Calculations on Si3C (R3) with HSE yield a computed widest DOS gap near the Fermi level EF of 1.200 eV and a computed HOMO-LUMO energy gap ΔEHL of 1.200 eV. Calculations on the (001) surface of NbGe (P213) (12.7 Å film) with DFT-LDA (remark: doubtful: it includes the strain energy of another functional's geometry) yield a γ_surf of 1.97 J m-2. With GAM, we obtain for La4Te3S5 (P2) a heat of formation of -1.30 eV atom⁻¹. Calculations on O substituting for C in V3C (Cmcm) (1 in 6) with r²SCAN yield a density of states within about 0.4 eV of the Fermi energy of 0.531 states/eV per atom. Calculations on an I_Se center in NbMoS3Se (P1) (1 out of 6) with r²SCAN+D3(BJ) yield a cell length a of 3.302 Å, a unit-cell edge length b of 5.718 Å, a unit-cell edge length c of 6.463 Å, an average nearest-neighbor distance at the 3-coordinate dopant site of 2.776 Å and a per-atom volume change ΔV/V0 of 1.755 %. With HSE, we obtain for a neutral La_Al center in Ca2LaAlN (P4/mmm) (simulation box of 30 atoms) a density of states within about 0.4 eV of the Fermi energy of 0.452 states/eV per atom. Calculations on the YInSe3 (100) surface (P2_1/m) (thickness t = 7.0 Å) with HSE12 yield an EA of 3.32 eV. With HSE, we obtain for ZrIrPtZn (I-4m2) a density of states within about 0.4 eV of the Fermi energy of 0.236 states/eV per atom. With SCAN+rVV10, we obtain for a Bi_S center (site 1 of 2) in SrCa5S6 (C2/m) (1 out of 18) (remark: doubtful: it includes the strain energy of another functional's geometry) a substitutional energy of 5.32 eV. Calculations on La substituting for Ca in CaInAlF6 (P312) (1 in 6) with WC (remark: doubtful: it includes the strain energy of another functional's geometry) yield a substitutional energy of 1.80 eV. Calculations on the Sr2CdAs2 (100) surface (Cmc2_1) (thickness t = 4.4 Å) with HLE16 yield a computed band gap of 1.00 eV. With HSE, we obtain for a Re_W center in delta-tungsten carbide (1 out of 18) a density of states within about 0.4 eV of the Fermi energy of 0.080 states/eV per atom. Calculations on the LaCoGe2 (001) surface (Cmcm) (thickness t = 8.4 Å) with HSE yield a computed band gap of 0.00 eV. Calculations on CuAg3Si2S2Se4 (P1) with r²SCAN yield a computed band gap of 1.11 eV. Calculations on the Pt2Ni (001) surface (I4/mmm) (thickness t = 5.5 Å) with GGA-PBEsol yield a nearest-neighbor distance averaged over all atoms of 2.564 Å, a slab thickness d between the centres of the outermost atoms of 3.394 Å and a smallest interatomic separation of 2.564 Å. With GGA-PBEsol, we obtain for a neutral V_Ir center in CoIrSi4 (P4/mmm) (simulation box of 24 atoms) a density of states within about 0.4 eV of the Fermi energy of 0.335 states/eV per atom. Calculations on a Nb_Hf center in ScHf2Co4Si4 (C2/m) (1 out of 6) with GGA-PBEsol yield a substitutional energy of 0.50 eV. With r²SCAN, we obtain for WPd4 (I4/m) a reflectance R at λ = 589 nm of 64.94 %, an extinction coefficient at 589 nm of 4.578, a n at 193 nm of 0.893 and an extinction coefficient at 193 nm of 2.071. With SevenNet-l3i5 (machine-learned potential), we obtain for a neutral Cs_i center in Cs2IrPdO6 (P-3m1) (30-atom simulation cell, with respect to the elemental phases) (remark: not the ground state) an energy of formation of -0.87 eV. With SCAN+rVV10, we obtain for an Ir_Al center in B8 aluminum phosphide (x_Ir = 2.78%) (remark: doubtful) a density of states within about 0.4 eV of the Fermi energy of 0.167 states/eV per atom. With PET-OMat-S (machine-learned potential), we obtain for a Ba_La center in LaYIrZn (F-43m) (1 out of 8) a substitutional energy of 1.42 eV. Calculations on a neutral V_H center in Cs4HClBr2 (P2/m) (simulation box of 32 atoms) with r²SCAN+D3(BJ)-ATM yield a total spin moment per cell of 1 Bohr magnetons and a largest single-site spin moment (m_max) of 0.025 Bohr magnetons. With revPBE0, we obtain for N substituting for O (site 1 of 5) in NaBaScSi2O7 (P21/m) (1 in 14) a computed HOMO-LUMO energy gap ΔEHL of 3.926 eV, a total spin moment per cell of 1 Bohr magnetons and a largest single-site spin moment (m_max) of 0.612 Bohr magnetons. Calculations on PtPdNi2Si2 (P4mm) with HSE yield a density of states within about 0.4 eV of the Fermi energy of 0.117 states/eV per atom. Calculations on ScZrRuCo (P4mm) with r²SCAN (remark: doubtful) yield a total magnetic moment per atom of 0.11 μB/atom. With SOGGA, we obtain for Cu2B2S2TeSe (C2) a heat of formation of -0.15 eV atom⁻¹. With r²SCAN, we obtain for Nb4AlC2As (P-6m2) a density of states within about 0.4 eV of the Fermi energy of 0.359 states/eV per atom. Calculations on MoSi (P4/nmm) with r²SCAN+D3(BJ) yield a density of states within about 0.4 eV of the Fermi energy of 0.333 states/eV per atom. Calculations on the pyrite-type GeN2 (001) surface (Pa-3) (thickness t = 9.4 Å) with DFT-LDA (remark: doubtful: it includes the strain energy of another functional's geometry) yield a γ_surf of 2.06 J m-2. Calculations on Ta3NbV2C3 (Cm) with HISS yield a density of states within about 0.4 eV of the Fermi energy of 0.239 states/eV per atom. Calculations on a Fe_Zn center in zinc oxide (ZnO) (F-43m) (1 out of 16) with optPBE-vdW yield a substitutional energy of 1.19 eV. Calculations on K2Li2RhO4 (C2/m) with MS1 yield a largest single-site spin moment (m_max) of 0.591 Bohr magnetons.